WAlSe2S2 (Cmmm) was studied in optB88-vdW (remark: doubtful: the cell and its end members may not have kept one structure), where its ΔE_mix vs. Cmmm WAlS4 and Cmmm WAlSe4 equals -25.14 meV per atom.
Within SOGGA, WAlSe3S (Amm2, #38) (remark: doubtful: the cell and its end members may not have kept one structure) is found to have a ΔE_mix vs. Cmmm WAlS4 and Cmmm WAlSe4 of -22.13 meV per atom.
WAlSeS3 (Amm2, #38) was studied in DFT (PBEsol) (remark: doubtful: the cell and its end members may not have kept one structure), where its ΔE_mix vs. Cmmm WAlS4 and Cmmm WAlSe4 equals 9.034 meV per atom.